crystal; symmetry; case; functional; remark; result
SiGe (F-43m) at 6.25% Zn occupancy of the Ge site (1.5×10²¹ Zn atoms per cm³); -; periodically doped ordered alloy, neutral impurities, r2SCAN cell parameters from before doping, excluding SOC; HSE06 on r2SCAN geometries; not checked against measurements; dopant scattering strength for holes 0.36 eV from the band edge at scattering vector 0.80 Å⁻¹, as rms matrix element times cell volume 180 eV Å³
the reaction SiHCl3* → SiHCl2* + Cl* on Ru/Si-terminated CsCl-type RuSi(110) precovered with 12.3 O per nm²; -; 0.97 nm² cell; harmonic transition-state theory on RPBE//rev-vdW-DF2; "the layer has a lower arrangement that the search missed; the barrier may be too high, as the path starts above the reactants' lowest state; the surface itself rearranges; counts from the reactant's rearranged layer; the top may be too high, as its layer is in a higher form than the reactant's; the search may have missed a lower arrangement of the layer; may include a further rebuilding of the surface"; log10(reaction probability per collision from the gas) at 300 °C, site blocking by the layer ignored -39.3
adsorbed HCOOH on Ru(0001) bearing 0.6 preadsorbed 4-isopropyltoluene (p-cymene) molecules per nm²; -; 1.59 nm² cell, cymene: p-cymene; rev-vdW-DF2; -; "shortest O–Ru bond length between adsorbate and surface 2.18 Å; max. O-C bond length (adsorbate) 1.31 Å; length of the C–H bond in the adsorbed state 1.10 Å; length of the O–H bond in the adsorbed state 1.03 Å"
aqueous Si-N bond scission in Si(SiH3)2(NH2)-NHSiH3, a silicon-rich nitride cluster, by the HF2⁻ anion; -; associative pathway, 3 additional explicit waters, etchant concentration 1 mol/L; LC-ωPBE-D3(BJ)/SMD//B3LYP-D4; "this method missed its lab check; probably overstates the barrier, as another protonated group would leave first; ωB97M-V's Si-N barriers are far below those from measured etch rates"; "Gibbs free energy of activation ΔG‡ at 25 °C for the greatest climb from the reactants or any previously reached minimum 59.2 kJ/mol; log10 of the reaction rate per bond in 1/s from the Eyring equation at 25 °C with 1 M etchant 2.4"
substitutional carbon on the silicon site in the vicinity of the polar-face 4H-SiC/SiO2 interface; -; 2.1 Å into the amorphous SiO2 from interface 1, the Si face, (0001), of 4H-SiC against SiO2, at a site bonded to 4 O, Fermi level at the VBM of 4H-SiC, against graphite and Si; HISS; "one site in one model; includes a wider rearrangement of the stack; not checked against measurements"; ΔEf, charge state 0 7.03 eV
rearranged form of amorphous Si3N4 with NH2 and NH; -; one impact of a neutral 25 eV H atom, incident along the normal, on a line that passes 1.12 Å from N 4.2 Å below the top and 0.41 Å from Si 5.2 Å below the top, slab at 0 K, depths below the host's highest atom, negative above it; r2SCAN molecular dynamics; "the slab is thin for this impact; one trajectory, not a mean; a learned potential made the glass"; projectile depth position (t = 33.6 fs) 11.62 Å
NH2 adsorbed on H-terminated diamond(111) (one H per surface C); -; undissociated, 1.14 molecules/nm²; ωB97M-V//r2SCAN+rVV10; "not checked against measurements; at best metastable, as a reacted form is lower in r2SCAN+rVV10"; energy of adsorption, negative when adsorption is favorable -0.14 eV
protonolysis channel of the gas-phase In(CH3)3 + (CH3)2NNH2 reaction leading to In(CH3N(CH3)NH)(CH3)2 + CH4; -; -; r2SCAN-D4//ωB97X-D3(BJ); -; enthalpy of reaction at 298 K -55.9 kJ/mol
platinum dialuminide; Fm-3m, No. 225; fluorite lattice, pulled along [221], free to deform laterally and in shear; DFT-r2SCAN; -; "energy relative to the unstrained structure at 1% tensile strain 0.7 meV/atom; energy relative to the unstrained structure at 2.5% tensile strain 4.3 meV/atom; energy relative to the unstrained structure at 5% tensile strain 17.1 meV/atom; energy relative to the unstrained structure at 7.5% tensile strain 37.6 meV/atom; energy relative to the unstrained structure at 10% tensile strain 63.9 meV/atom"
the aqueous conversion of [RuO2(C6H6O7)(H2O)] (trigonal bipyramidal, triplet, ligand bound by 1 alcohol O and 1 carboxyl O, protonated at carboxyl O ×2) to [RuO(C6H6O7)(OH)2] (square pyramidal, singlet, ligand bound by 1 alcohol O and 1 carboxyl O, protonated at carboxyl O ×2); -; "balanced by liquid water; ligand, in any protonation state: citrate"; ωB97M-V/SMD//B3LYP-D4 with 12 explicit outer waters and a learned potential's vibrations; "not checked against measurements; unsure by about 10 kJ/mol"; standard Gibbs energy change (ΔG°, 25 °C) 15.0 kJ/mol
self-supporting (100)-cut sheet of tetragonal anatase (I41/amd) TiO2 made up of 8 layers of cations; -; 2×1 supercell, 3 × (O adsorbed as peroxide) per 72 Å² cell on each surface; LDA on r2SCAN+rVV10 geometries; not checked against measurements; "surface energy (mean of both faces, relative to the crystal and free O2 at 0 K) 1.05 J m-2; ΔE_rxn for bare film + O2 → surface peroxide, per O added (negative if exothermic) 0.216 eV; abs. face-to-face vacuum-level offset 0.00 eV"
Pca2_1 ZrO2 (010) slab in vacuum (6 cation layers); -; polarization along c, H2O adsorbed on both sides, 2 per side per 27 Å² surface cell; r2SCAN+rVV10; "not checked against measurements; the bare film is only metastable; sensitive to the arrangement of H"; ionisation energy minus that of the adsorbate-free film (taken from the bulk valence band edge, mean of both sides) -0.45 eV
zirconium nitride; Fm-3m, No. 225; vacancy-mediated migration of rhodium, substitutional on the Zr site, paired with V_Zr; DFT-r2SCAN; -; "Bader charge of Rh in the lowest-energy configuration -0.06 e; Rh magnetic moment in the lowest-energy configuration 0 μ_B; ground-state relaxation volume -0.6 Å3; d_min(Rh-N) in the lowest-energy configuration 2.08 Å; d_min(Rh-Zr) in the lowest-energy configuration 2.58 Å"
reaction Si2H6* → 2 SiH3* on Co/Si-terminated CoSi(100) precovered with 3.2 Me-amd per nm²; -; 1.56 nm² cell, Me-amd: N,N'-dimethylacetamidinate; harmonic transition-state theory on RPBE//rev-vdW-DF2; "the layer has a lower arrangement that the search missed; the saddle has no imaginary mode on a rigid slab"; "300 °C reverse rate constant per site at unit coverages, log10(k/s⁻¹) 2.9; log10(reaction probability per collision from the gas) at 300 °C, site blocking by the layer ignored -18.4"
WO3 in non-crystalline form; -; reaction W-O + HF → W-F + H-O of one molecule with one W-O bond, typical site: r(W–O) = 1.69 Å, attacked W bonded to 6 O, leaving O bonded to 1 W; transition-state theory on r2SCAN+rVV10; "not checked against measurements; a learned potential made the glass; its cells are open ones, with large voids; may be several orders of magnitude too high; the search is unsure in glasses with a metal; the attacked bond doesn't fully break; no tunnelling or back reaction"; "log10 of the reaction rate constant k in s⁻¹ at 25 °C, starting from the molecular precursor state beside the bond -4.4; reaction rate per bond at 25 °C in equilibrium with a gas reservoir at 1 bar (log10 of the value in s⁻¹) -4.5"
amorphous 2:1:1 indium-gallium-zinc oxide; -; "O atom (bonded to 2 In and 1 Zn; to 2 In and 2 Zn without the defect; 3.57 Å from the defect) at an O vacancy with one H 2.6 Å away (charge -1; as H on metal; the missing O was bonded to 2 In and 2 Zn; the metals nearest to the vacant site are Zn at 1.6 Å, In at 1.9 Å, In at 2.1 Å, Zn at 2.5 Å and Zn at 3.5 Å)"; HSE06 on r2SCAN geometries; "such values missed their lab check; a learned potential made the glass; metals trap two of the electrons, and in HSE06 such forms are almost never as stable as charge +1; the sign means little, as η is near 1"; ¹⁷O quadrupolar coupling constant C_Q -5.60 MHz
extra W atom in fluorosilicate glass (SiOF) with 7% F; -; charge state +2, EF at midgap, averaged over the lowest-energy site of each cell; PBEsol on r2SCAN geometries; "not checked against measurements; the glass is a bond-switching model"; "solution energy with bulk tungsten as the reference state 7.89 eV; solution energy relative to a free W atom -1.25 eV"
amorphous oxide of In and Ga in the atomic ratio 1:2; -; "O atom (bonded to 3 In and 1 Ga; 2.69 Å from the defect) at an O vacancy holding two H (charge 0; as two H on metals; the missing O was bonded to 1 In and 2 Ga; nearest metals Ga at 2.0 Å, Ga at 2.2 Å, In at 2.3 Å, Ga at 2.8 Å and Ga at 3.5 Å)"; HSE06 on r2SCAN geometries; "such values missed their lab check; a learned potential made the glass"; ¹⁷O quadrupolar coupling constant C_Q 2.28 MHz
gaseous Ga(allyl)Me; -; name: (allyl)(methyl)gallium; binary-encounter-Bethe (BEB) theory on G0W0 levels//ωB97X-D3(BJ); this method missed its lab check; peak value of the total electron ionisation cross-section Q_ion 15.2 Å²
Ir(CH3C(O)CHC(CH2)O) adsorbed on Ir(100); -; -; rev-vdW-DF2; -; "net charge of the adsorbed species by Bader analysis -0.45 e; change in work function due to adsorption of one adsorbate per 1.19 nm² -1.07 eV; ω_max of the adsorbate (harmonic) 3081 cm-1"
2-atom Fe cluster on H-covered Si(100)-(2×1), each dimer atom bearing one H; -; putative global minimum, including any reaction with the surface; r2SCAN+rVV10; "an atom lies within the surface; the lowest form lies wholly beneath the top layer; it reacts with the surface, and a lower structure may well be missing"; "d_min(Fe-Fe) in the cluster 2.46 Å; shortest distance to a surface Si atom 2.35 Å; Hirshfeld-partitioned net spin moment on the supported cluster 3.8 μ_B; cluster–support adhesion energy, E_adh (gas-phase cluster fixed in the adsorbed geometry as reference, positive for binding) 4.96 eV"
AlN(10-10) with NH2 and H coadsorbed one per site on all first-layer Al and N atoms respectively; -; "band of the bend of NH bonded to three Al (the 2nd highest in wavenumber of 4 such; one mode per cell) at the reacting site after the step N-H* + HfCl4 → N-HfCl3* + HCl, in-plane cell area of 0.9 nm²"; DFT-PBEsol; "not checked against measurements; the product may have lower forms"; IR intensity per cell from the dynamic dipole normal to the surface 3.9 km/mol
second saddle point for aqueous scission of the Si-N bond in Si(NHSiH3)(NH2)2-NHSiH3 by HF2⁻ in the presence of NH4⁺ (silicon nitride cluster model); -; "3 further explicit waters, etchant at 1 mol/L, its parts already together, associative path; at this point: H transfer"; B3LYP-D4/C-PCM; -; "Si–N(leaving group) distance 1.732 Å; imag. freq. (abs. value) 1094 cm-1"
sphalerite (zinc sulfide); -; gold dopant on a zinc site, net spin moment: 2 μB for charge +1, 1 μB for charge 0; DFT-HSE06; "from an extrapolated curve; such barriers missed their lab check, and real ones can be far lower"; classical activation energy for hole capture at charge 0, from the CC diagram 0.00 eV